{"formula": "Ca(N3)2", "sg": "P-1", "xc": "DD-RSH-CAM", "calculated excess of the least direct gap over the band gap by DD-RSH-CAM [eV]": 0.04}
{"formula": "MgCdBe₂Te₄", "sg": "I4̄", "xc": "DD-RSH-CAM with spin-orbit coupling", "calculated excess of the least direct gap over the band gap by DD-RSH-CAM [eV]": 0.00}
{"formula": "Ca₂Y₂Te₅", "sg": "R3̄m", "xc": "DD-RSH-CAM with spin-orbit coupling", "calculated excess of the least direct gap over the band gap by DD-RSH-CAM [eV]": 0.75}
{"formula": "SrSnN₂", "sg": "R3̄m", "xc": "DD-RSH-CAM with spin-orbit coupling", "calculated excess of the least direct gap over the band gap by DD-RSH-CAM [eV]": 0.01}
{"formula": "CaCl2", "sg": "Pbca", "xc": "DD-RSH-CAM", "calculated excess of the least direct gap over the band gap by DD-RSH-CAM [eV]": 0.00}
{"formula": "Cs3BiBr6", "sg": "I4/m", "xc": "DD-RSH-CAM with spin-orbit coupling", "calculated excess of the least direct gap over the band gap by DD-RSH-CAM [eV]": 0.00}
{"formula": "wurtzite zinc sulfide", "sg": "P6₃mc", "xc": "DD-RSH-CAM with spin-orbit coupling", "calculated excess of the least direct gap over the band gap by DD-RSH-CAM [eV]": 0.00}
{"formula": "Na₅LiSb₂", "sg": "P4̄m2", "xc": "DD-RSH-CAM with spin-orbit coupling", "calculated excess of the least direct gap over the band gap by DD-RSH-CAM [eV]": 0.03}
{"formula": "Li₄Ca₃Si₂N₆", "sg": "P1̄", "xc": "DD-RSH-CAM", "calculated excess of the least direct gap over the band gap by DD-RSH-CAM [eV]": 0.15}
{"formula": "BaAl₂O(BO₃)₂", "sg": "R32", "xc": "DD-RSH-CAM with spin-orbit coupling", "calculated excess of the least direct gap over the band gap by DD-RSH-CAM [eV]": 0.02}
{"formula": "Fr₂NaAcCl₆", "sg": "Fm3̄m", "xc": "DD-RSH-CAM with spin-orbit coupling", "calculated excess of the least direct gap over the band gap by DD-RSH-CAM [eV]": 0.00}
{"formula": "Al3PSe3", "sg": "C2221", "xc": "DD-RSH-CAM with spin-orbit coupling", "calculated excess of the least direct gap over the band gap by DD-RSH-CAM [eV]": 0.00}
{"formula": "LiCd₂AlS₄", "sg": "I4̄", "xc": "DD-RSH-CAM with spin-orbit coupling", "calculated excess of the least direct gap over the band gap by DD-RSH-CAM [eV]": 0.00}
{"formula": "montroydite (HgO)", "sg": "Pnma", "xc": "DD-RSH-CAM with spin-orbit coupling", "calculated excess of the least direct gap over the band gap by DD-RSH-CAM [eV]": 0.00}
{"formula": "lithium tetrahydroberyllate", "sg": "I4̄2d", "xc": "DD-RSH-CAM", "calculated excess of the least direct gap over the band gap by DD-RSH-CAM [eV]": 0.05}
{"formula": "rubidium hexachloroplumbate", "sg": "Fm3̄m", "xc": "DD-RSH-CAM with spin-orbit coupling", "calculated excess of the least direct gap over the band gap by DD-RSH-CAM [eV]": 0.00}